* Cu$_2$InGaSe$_2$Te$_2$ (space group C2), (001)-plane biaxial strain: -3%: PET-OMAD-S (machine-learned potential) E$_{strained}$ − E$_{unstrained}$ 13.81 meV per atom, avg. in-plane stress (+ = tension) -2.963 GPa